| formula | symmetry | case | functional | result |
|---|---|---|---|---|
| MgPt$_2$SrZr | No. 119 | with the lattice vectors of SrMgTiPt$_2$ | HSE06 | theoretical bandgap 0.00 eV |
| Br$_6$CdCsY | No. 149 | - | HSE06 | formation enthalpy -1.79 eV per atom |
| Au2In2SnSb | R3m | - | r2SCAN | electronic DOS in a window of about ±0.2 eV centered on the Fermi energy 0.306 states/eV per atom; intraband plasma frequency ω$_p$ (isotropic average) 5.740 eV; Drude ħω_p (ab-plane component) 5.827 eV; unscreened plasma frequency along c 5.563 eV; mean ρ$_0$ × λ over crystal directions 15.47 10⁻¹⁶ Ω m²; basal-plane resistivity scaling figure of merit (ρ$_{0λ}$) 15.09 10⁻¹⁶ Ω m² |
| BiLaRb$_2$S$_4$ | No. 10 | at a pressure of 4 GPa | PBEsol | theoretical lowest direct bandgap 2.261 eV |